Calculated properties

1. SnAuLa [P6_3/mmc]: WC electronic density of states near the Fermi level (within about 0.2 eV) 0.358 states/eV per atom
2. MoTa2Ti [P4/mmm]: HSE06 hybrid DFT electronic density of states near the Fermi level (within about 0.2 eV) 1.001 states/eV per atom, Fermi-surface average of vF 4.736 10⁵ m/s
3. ZnRhF6 [R-3], +2.4% biaxial strain in the (0001) plane, other dimensions held: GGA-PBEsol electronic density of states near the Fermi level (within about 0.2 eV) 0.858 states/eV per atom, spin polarization near EF -95.81 %, maximum site-projected spin moment 0.576 μB, strain energy 2.613 meV atom⁻¹, mean biaxial stress (tension positive) 1.282 GPa
4. TaMoVCrC2 [P4mm]: HSE06 hybrid DFT electronic density of states near the Fermi level (within about 0.2 eV) 0.416 states/eV per atom
5. AgPtTa6 [Pm-3]: WC (remark: doubtful: the average over energy may be far from the value at the Fermi level itself, and can even change the other way) electronic density of states near the Fermi level (within about 0.2 eV) 1.136 states/eV per atom
6. ZnPtSr2 [Amm2]: GGA-PBEsol electronic density of states near the Fermi level (within about 0.2 eV) 0.560 states/eV per atom, Fermi-surface average of vF 4.576 10⁵ m/s, Hill shear modulus 19.45 GPa, isotropic Young's modulus in the Voigt–Reuss–Hill (VRH) scheme 49.87 GPa, direction-averaged Drude plasma frequency 3.797 eV, orientation-averaged ρλ product 19.32 10⁻¹⁶ Ω m²
7. PtCuCaSi2 [I-4m2], (001) biaxial strain, ε = -1.2%: DFT-LDA electronic density of states near the Fermi level (within about 0.2 eV) 0.466 states/eV per atom
8. Ni7Co [Fm-3m]: PBEsol+SOC (remark: doubtful) electronic density of states near the Fermi level (within about 0.2 eV) 1.594 states/eV per atom